First-principles data

CsRb₂Au₃ (No. 123); r²SCAN; 5p orbital population per Cs atom (occupied states) 6.0; Cs 5p-band center vs. VBM (occupied states) -9.06 eV; 4p orbital population per Rb atom (occupied states) 6.0; Rb 4p-band center vs. VBM (occupied states) -11.48 eV; 5d orbital population per Au atom (occupied states) 9.9; Au 5d-band center vs. VBM (occupied states) -2.63 eV
Ba2AmS6 (P42/nmc); r2SCAN+rVV10; 5p orbital population per Ba atom (occupied states) 6.0; Ba 5p-band center vs. VBM (occupied states) -12.54 eV; 6d orbital population per Am atom (occupied states) 2.4; 5f orbital population per Am atom (occupied states) 6.3; Am 5f-band center vs. VBM (occupied states) -1.26 eV; 3p orbital population per S atom (occupied states) 4.6
C₁₆H₁₀BrN₄O₃Re (No. 2); r2SCAN+rVV10; 2p orbital population per N atom (occupied states) 3.2; N 2p-band center vs. VBM (occupied states) -5.76 eV; 1s orbital population per H atom (occupied states) 0.7; H 1s-band center vs. VBM (occupied states) -6.52 eV; 4p orbital population per Br atom (occupied states) 5.6; Br 4p-band center vs. VBM (occupied states) -1.41 eV
Au₅Al₂Bi (No. 71); r²SCAN; 5d orbital population per Au atom (occupied states) 9.7; occupied Au 5d band centre relative to EF -5.01 eV; 3p orbital population per Al atom (occupied states) 2.3; occupied Al 3p band centre relative to EF -4.20 eV; 6s orbital population per Bi atom (occupied states) 1.9; occupied Bi 6s band centre relative to EF -11.04 eV
Cu₅Au₆Ge (No. 65); r²SCAN; 4p orbital population per Ge atom (occupied states) 3.1; occupied Ge 4p band centre relative to EF -4.40 eV
Ca₅Sn₄ (No. 12); r²SCAN; 5s orbital population per Sn atom (occupied states) 1.6; occupied Sn 5s band centre relative to EF -7.44 eV; 5p orbital population per Sn atom (occupied states) 3.8; occupied Sn 5p band centre relative to EF -2.13 eV
Y₂MgCu (No. 63); r²SCAN; 4d orbital population per Y atom (occupied states) 2.3; occupied Y 4d band centre relative to EF -1.40 eV; 3d orbital population per Cu atom (occupied states) 9.7; occupied Cu 3d band centre relative to EF -3.29 eV
YCoRh₂Ga₄ (No. 166); r²SCAN; 4d orbital population per Y atom (occupied states) 2.1; occupied Y 4d band centre relative to EF -2.10 eV; 3d orbital population per Co atom (occupied states) 7.9; occupied Co 3d band centre relative to EF -1.91 eV; 4d orbital population per Rh atom (occupied states) 8.4; occupied Rh 4d band centre relative to EF -2.78 eV
ScCr₃O₉ (No. 9); r2SCAN+U; 3d orbital population per Sc atom (occupied states) 1.1; Sc 3d-band center vs. VBM (occupied states) -4.41 eV; 3d orbital population per Cr atom (occupied states) 3.9; Cr 3d-band center vs. VBM (occupied states) -4.71 eV; 2p orbital population per O atom (occupied states) 4.7; O 2p-band center vs. VBM (occupied states) -3.91 eV
AgCdVO₄ (No. 62); r²SCAN; 4d orbital population per Ag atom (occupied states) 9.9; Ag 4d-band center vs. VBM (occupied states) -1.56 eV; 4d orbital population per Cd atom (occupied states) 9.9; Cd 4d-band center vs. VBM (occupied states) -6.92 eV; 3d orbital population per V atom (occupied states) 3.0; V 3d-band center vs. VBM (occupied states) -3.86 eV
PtAl (No. 12); r²SCAN; 5d orbital population per Pt atom (occupied states) 9.1; occupied Pt 5d band centre relative to EF -4.08 eV; 3p orbital population per Al atom (occupied states) 2.2; occupied Al 3p band centre relative to EF -4.70 eV
tetrabasic lead sulfate (Pb₅O₄(SO₄)) (No. 14); r²SCAN; 6s orbital population per Pb atom (occupied states) 1.7; Pb 6s-band center vs. VBM (occupied states) -5.62 eV; 6p orbital population per Pb atom (occupied states) 1.1; Pb 6p-band center vs. VBM (occupied states) -2.37 eV; 3p orbital population per S atom (occupied states) 1.2; S 3p-band center vs. VBM (occupied states) -6.63 eV